pristine copper (100) substrate, surface Cu atom (bonded to 8 Cu, and to 2 Si of the adsorbate; 0.1 Å above the adsorbate-free surface's top heavy atom) beside reacted Si2H6 (split into 2 × SiH3 (on Cu)), surface coverage 0.99 nm⁻² by RPBE ΔSCF on r2SCAN+rVV10 geometries (remark: its lab check passed, but had no case like this; other products may be lower) -> Cu 2p3/2 BE (vs. EF, one-point calibration to experiment) 933.20 eV, binding energy offset of the copper 2p3/2 photoemission peak from the substrate's own peak 0.39 eV